Calculated properties

HSEsol run on tetragonal ordered Ge0.5Si0.5O2 [P-421m, no. 113], (100) face, film thickness 8.6 Å finished: computed bandgap = 4.88 eV